Computed values

amorphous multicomponent oxide with In, Ga and Zn cations in a mole ratio of 1:1:2, In atom (bonded to 6 O at 2.12 to 2.48 Å), defect-free, quenched sample 2 / HSE06 on r2SCAN geometries (remark: such values missed their lab check, which had only other elements; a learned potential made the glass) / ¹¹⁵In quadrupolar coupling constant C_Q -115 MHz
gaseous Bi(vinyl)2⁻, anion of: divinylbismuth / ωB97M-V//ωB97X-D3(BJ) / lowest-energy spin multiplicity 1
reaction Ta((CH3)3CN)(N(CH3)2)3(g) + 3 Al(CH3)3(g) → Al3Ta(s) + CH3C(CH2)CH3(g) + 3 CH3NCH2(g) + 5/4 C2H4(g) + HCN(g) + 3/2 H2(g) + 11/2 CH4(g) / CCSD(T) with measured sublimation enthalpies and rev-vdW-DF2's formation energy of the solid / reaction enthalpy at 298 K 3.30 eV
Ru (0001), bare, tetraisopropoxohafnium adsorbed, 1.57 nm² cell / r2SCAN+rVV10 / adsorption energy for molecular (undissociated) adsorption, negative if favorable -3.50 eV
adsorbate-free monoclinic WO3(001) surface, ordered monolayer of the sulfonic acid C12H26O3S (R-SO3H → RSO3* + H*, R = dodecyl, H* on a surface anion), 1.84 molecules per nm², 1 per cell / optB88-vdW on rev-vdW-DF2 geometries (remark: not checked against measurements; protons moved, so the layer isn't quite the equation's product) / monolayer formation energy per molecule from the uncoated substrate and the vapor (negative values favorable) -2.60 eV
wurtzite ZnO with Mg on 16.7% of the cation sites, (0001) film at -2% biaxial strain, one quasi-random Zn40Mg8O48 cell, lowest unconstrained path found for polarization reversal in 48 formula units / r2SCAN+rVV10 / saddle-point volume per cation site 23.51 Å³ / c/a at the transition state 1.709 / calculated energy band gap (at the transition state) 1.58 eV
W (110), bare, reaction [C5H4N]* + MoO2Cl2 → Cl* + [C5H4N]MoO2Cl* at a full inhibitor layer of pyridine (bound by pyridine → C5H4N* + ½ H2; 4.7 per nm²), less one molecule per cell,, 1.48 nm² cell / rev-vdW-DF2//r2SCAN+rVV10 (remark: not checked against measurements; from a constrained structure, not a true saddle) / transition-state level, with the zero of energy at the separated reactants -2.20 eV / transition-state energy relative to the adsorbed state 0.07 eV
gas-phase dissociative ionization e⁻ + AlMe3(AsH3) → AlMe3⁺ + AsH3 + 2 e⁻ / B2GP-PLYP-D3(BJ)//ωB97X-D3(BJ) (remark: not checked against measurements) / reaction threshold energy from thermochemistry at 0 K 9.22 eV
Nb5N6 in P6_3/mcm, r2SCAN structure / DFT-r2SCAN / ρ₀λ product along a (constant mean free path approximation) 20.9 ×10⁻¹⁶ Ω m² / product of bulk resistivity and electron mean free path for current along c, with constant mean free path 14.8 ×10⁻¹⁶ Ω m² / ρ×λ figure of merit (constant mean free path, from the isotropic average of the conductivity tensor) 18.4 ×10⁻¹⁶ Ω m²
H-loss channel forming Ge(NH2)3⁻ in DEA to gaseous GeH(NH2)3 / PBE0-D3(BJ)//ωB97X-D3(BJ) (remark: not checked against measurements) / reaction threshold energy from thermochemistry at 0 K 1.89 eV
isolated neutral Y–Pd atom pair, lowest electronic state found / scalar-relativistic r2SCAN / highest occupied orbital eigenvalue ε_H at 1.3 Å -2.90 eV / highest occupied orbital eigenvalue ε_H at 1.4 Å -3.13 eV / highest occupied orbital eigenvalue ε_H at 1.5 Å -3.18 eV / highest occupied orbital eigenvalue ε_H at 1.6 Å -3.21 eV / highest occupied orbital eigenvalue ε_H at 1.8 Å -3.28 eV / highest occupied orbital eigenvalue ε_H at 2 Å -3.37 eV
gaseous NiI2, name: nickel diiodide / ωB97M-V//ωB97X-D3(BJ) (remark: not checked against measurements) / vertical ionisation energy (VIE) 9.43 eV / EA (adiabatic) 3.43 eV